amorphous HfO2 with 6.7 OH per nm², surface Hf atom (bonded to 6 O, and to N of the adsorbate; 3.2 Å below the adsorbate-free surface's top heavy atom) beside intact adsorbed NEt3, coverage 0.84 per nm² by r²SCAN ΔSCF on r²SCAN+rVV10 geometries (remark: its lab check passed, but had no case like this; one small patch, and a learned potential made the glass; less sure for a transition metal in a compound) => binding energy offset of the hafnium 4f7/2 photoemission peak from the substrate's own peak 0.27 eV, initial-state part of BE(Hf 4f7/2) − BE(substrate Hf 4f7/2) 0.26 eV, final-state contribution to the Hf 4f7/2 core-level shift relative to the substrate peak 0.01 eV